DFT results

| Formula | Space group | Case | Method | Remark | Result |
|---|---|---|---|---|---|
| wurtzite GaN | P63mc | P on N's site next to interstitial Ga, net spin 0 μB at charge +3 and 1 μB at charge +2, in a metastable form at charge +2 | r2SCAN + one-dimensional multiphonon theory with HSE06 coupling | one charge is never the lowest (negative U); from an extrapolated curve; near or past the s-wave limit, so it only shows fast capture; depends on where the coupling is taken; such values missed their lab check badly, and real capture can be far faster | direct multiphonon capture cross-section at 300 K (electron capture at charge +3) 2.2e-12 cm² |
| HfO4Zr | Pc | oxygen–zirconium divacancy, O site, CN = 1 Hf + 2 Zr, ⟨d⟩ = 2.11 Å, M = 0 μB (q = -2) and 1 μB (q = -3) | HISS + one-dimensional multiphonon theory with HSE06 coupling | such values missed their lab check badly, and real capture can be far faster | direct multiphonon capture cross-section at 300 K (electron capture at charge -2) 1.1e-18 cm² |